DFT results

WSeTe, nanosheet, +1% uniaxial strain along the shortest lattice vector by PBEsol → lattice constant a 3.414 Å, lattice constant b 5.819 Å, mean distance to the nearest neighbour 2.581 Å, height between the outermost atoms 3.759 Å, shortest distance from W to its first shell of neighbours 2.519 Å, longest distance from W to its first shell of neighbours 2.716 Å